Computed values

| Formula | Case | Functional | Remark | Change in adsorption energy relative to the clean surface (positive = weaker binding) [eV] |
|---|---|---|---|---|
| adsorbed CHOH on Me-amd-precovered (2.4 nm⁻²) Ru(10-15) | 1.69 nm² cell, Me-amd: N,N'-dimethylacetamidinate | optB88-vdW//rev-vdW-DF2 | the same calculation in rev-vdW-DF2 missed its lab check on clean surfaces; the clean surface's cell may differ in width | 0.16 |